1. crystalline germanium (Fd-3m) with 6.8×10²⁰ cm⁻³ of tin impurities occupying 1.56% of the lattice sites, periodic array of neutral dopants, at the undoped r2SCAN lattice, no spin-orbit coupling, conduction band edge taken at L: r2SCAN (remark: not checked against measurements) CBM-referenced Gamma-valley energy of the dopant-free host -0.062 eV, doping shift ΔE_Γ − ΔE_c of the CB valley at Γ relative to the band edge 0.015 eV, undoped-host conduction valley offset from the CBM at 0.81 along Γ→X 0.346 eV, change from undoped to doped in the band-edge-referenced energy of the conduction valley 0.81 of the way from the zone centre to X -0.018 eV
2. reaction of S(O)2(OH)(OOH) with SiH(SiH3)3 in water to give H2SO4 and SiH(SiH3)2(OSiH3), undissociated molecules at 1 mol/L in pure water, no explicit solvent: LC-ωPBE-D3(BJ)/SMD//B3LYP-D4 (remark: checked against only a few measurements) ΔG of reaction (25 °C) -492.9 kJ/mol
3. amorphous InGaZnO_x (In/Ga/Zn molar ratio 3/1/1), O atom (neighbours In at 2.05 Å (which has 5 O), In at 2.11 Å (4 O), In at 2.13 Å (5 O); 3.69 Å from the defect) at an O vacancy holding one H (charge 0; as H on metal; the missing O was bonded to 3 In; nearest metals In at 1.9 Å, In at 2.1 Å, In at 2.5 Å, Zn at 2.6 Å and In at 3.6 Å): LAK on r²SCAN geometries (remark: not checked against measurements; a learned potential made the glass; this form is never the stable one in HSE06) contact hyperfine parameter for O-17 -27.6 MHz, smallest-magnitude principal component of the oxygen-17 hyperfine interaction -18.5 MHz, intermediate-magnitude principal value of the ¹⁷O hyperfine tensor -18.6 MHz, largest-magnitude principal component of the oxygen-17 hyperfine interaction -45.8 MHz
4. polar orthorhombic (Pca21) HfO2 with Sr on 6.25% of the cation sites and compensating vacancies on 3.12% of the O sites, stress-free, one quasi-random Hf30Sr2O62 cell, uniform polarization reversal with oxygen crossing the cation planes, through Pbcm: r²SCAN+rVV10 transition-state volume per cation 33.09 Å^3, calculated band gap E_g (at the transition state) 3.96 eV
5. AlRu [#221], N interstitial, most stable site, N next to 2 Al and 4 Ru, N taken from N2 gas: r2SCAN (remark: not checked against measurements) energy of solution ΔE_sol (ZPE not included) 0.44 eV, zero-point-corrected energy of solution ΔE_sol 0.48 eV
6. Hf-site La in the TiN(111)/o-phase Hf0.5Zr0.5O2/TiN(111) capacitor enriched in O by 5.6 atoms/nm², 7.7 Å from the electrode's outer plane at interface 1, in the orthorhombic Hf0.5Zr0.5O2, at a site bonded to 7 O, 6.3×10¹³ per cm²: LAK (remark: one site in one model; not checked against measurements) formation energy at the electrode Fermi level, referenced to dhcp La and hcp Hf 0.59 eV
7. Cl atom loss from gaseous WCl4Br to form WCl3Br: PBE0-D3(BJ)//ωB97X-D3(BJ) (remark: not checked against measurements) BDE(0 K) 2.77 eV
8. tBuNH2 adsorbed on Ir(111), with a quarter layer of O in fcc hollows (2×2), coverage 0.98 per nm², intact: r²SCAN+rVV10 d_min(N_ads-Ir_surf) 2.18 Å, shortest H-bond distance r(H···O), adsorbate N-H donor 2.22 Å, maximum change in C–N bond length upon adsorption 0.040 Å
9. H-decorated Cu_In defect in the near-interface region of a-Al2O3 on bixbyite In2O3(001), 3.7 Å into the bixbyite In2O3 from interface 1: TASK (remark: one site in one model; one charge is only metastable; the same calculation in HSE06 missed its lab check) charge-transition level (0/-1) above the valence band edge of bixbyite In2O3 2.90 eV
10. bare (110) face of tungsten, Mo(CO)6 adsorbed on a full inhibitor layer of butyltrihydroxysilane (bound by Si(nBu)(OH)3 → SiC4H11O3* + ½ H2; 5.4 per nm²), less one molecule per cell,, 1.48 nm² cell: r²SCAN+rVV10 (remark: not checked against measurements; the reference layer relaxed to a lower form) energy of molecular adsorption, with negative values meaning bound -0.60 eV
11. the gas-phase reaction SiH2Me2 + NH3 → SiH2Me(NH2) + CH4: r²SCAN-D4//PBE0-D3(BJ) enthalpy change of the reaction at 298 K -52.0 kJ/mol
12. atomic F adsorbed on fluorinated rutile SnO2(110), with 4.7 terminal F and 4.7 bridging F per nm², coverage 0.78 per nm²: r²SCAN+rVV10 (remark: not checked against measurements; depends on the slab's thickness) electronic adsorption energy ΔE_ads, exothermic negative -0.56 eV, adsorption energy per half F2 molecule consumed, free F2 as reference 0.30 eV